First-principles data

Compound	Theory	Remark	Adsorption energy referenced to the isolated gas-phase atom (negative if bound) [eV]
isolated Ru adatom on Cu(111) with 25% In in the top layer	RPBE	the same calculation in r2SCAN+rVV10 missed its lab check on metal adatoms; functionals disagree on its spin; the added element's arrangement is assumed	-3.566